Simulation summary

We ran HSE06 ΔSCF on r2SCAN+rVV10 geometries on a C atom (in C12H15Hf; bonded to H, 2 C and Hf; one of 8 alike) of the adsorbed product of the step O-Hf(MeCp)2(OMe)* → O-HfH(MeCp)2* + H2C=O (earlier: Hf(MeCp)2Me(OMe) binds at O-H and loses Me as CH4) on α-cristobalite SiO$_{2}$ (101) with silanol number α$_{OH}$ = 4.9 nm⁻² (single silanols) (at a coverage of 0.61/nm²) (remark: its lab check passed, but had no case like this; the product may have lower forms) and found that its E$_{B}$(C 1s) (adsorbate-free surface E$_{vac}$ = 0, calibrated to one experimental line) is 290.29 eV.